Experimentally, UPS (P4/nmm) has an ordered moment of 1.6 μB (ZrSiS type, for U). PBEsol gives UPS [P4/nmm] a density of states within about 0.4 eV of the Fermi level of 1.577 states/eV per atom, a spin polarisation near the Fermi level of 59.15 % and a largest spin moment on one atom of 1.618 μB. r2SCAN+SOC predicts that the neutral point defect $\mathrm{V_{Rh}}$ in PdRhLaSbAs [P4/nmm] (30-atom host supercell, chemical potentials taken from the elemental phases) (remark: doubtful: it includes the strain energy of another functional's geometry) has a formation energy of 1.47 eV. r2SCAN gives the neutral point defect $\mathrm{Al_{In}}$ (site 2 of 2) in Al$_{2}$InN$_{3}$ [R3] (24 atoms/cell) a mean outward shift of the defect site's first shell of neighbours of -0.200 Å and a largest shift of a host atom of 0.234 Å. PET-OMat-S (machine-learned potential) predicts that Co$_{2}$Fe$_{7}$Zr$_{2}$Hf [C2] has a transverse speed of sound in a polycrystal of 2.591 km/s and an elastic Debye temperature of 359.3 K. LDA (VWN) predicts that AlCuPd$_{2}$ [I4/mmm] has a density of states within about 0.4 eV of the Fermi level of 0.254 states/eV per atom. PBEsol predicts that the (10-10) surface of CrRhAs [P-62m] (22.1 Å film) (remark: not the ground state) has a surface energy of 1.61 J/m2. HSE12 gives the (11-20) surface of Mo4C3 [R3m] (7.5 Å film) a theoretical band gap of 0.00 eV. r2SCAN+SOC gives the neutral point defect $\mathrm{As_{Bi}}$ in BiPd$_{5}$As [P4/mmm] (28-atom host supercell, chemical potentials taken from the elemental phases) a formation energy of 0.13 eV. LDA gives N substituting for O (site 1 of 4) in Cu4Ga3AlO8 [P-3m1] (12.5% N) (remark: doubtful: the moment doesn't fit the electron count, so bands are partly filled on this k-mesh) a net spin moment of the cell of 0.577 μB and a largest spin moment on one atom of 0.266 μB. HSE06 gives the (100) face of AlGa$_{2}$Ru$_{3}$ [Cmmm] (slab thickness = 8.4 Å) a work function of 4.82 eV. N12-SX gives the (11$\bar{2}$0) face of Y$_{2}$RbCsSe$_{4}$ [P$\bar{6}$m2] (slab thickness = 8.4 Å) a theoretical smallest direct gap of 3.141 eV. HSE06 predicts that the neutral point defect $\mathrm{V_{Nb}}$ (site 5 of 5) in Nb$_{11}$Hf [C2/m] (Nb-rich environment, 36 atoms per supercell) (remark: doubtful: it includes the strain energy of another functional's geometry) has a formation energy of 2.92 eV. PBEsol predicts that the (100) face of Zn$_{3}$Cd$_{2}$S$_{4}$Se [I$\bar{4}$m2] (slab thickness = 3.9 Å) has an ionization energy of 5.82 eV. HSE06+D3(BJ) gives an ultrathin sheet of Sn$_{3}$VSSe$_{7}$ [Cm] (1 ML) a net magnetic moment of 0.08 μB/atom. optPBE-vdW predicts that NiSr$_{4}$S$_{6}$ [R$\bar{3}$c] has a mean electron effective mass of 0.63 m_e. r2SCAN predicts that AlZnBaSi$_{2}$ [I$\bar{4}$m2] has a formation energy of -0.29 eV/atom.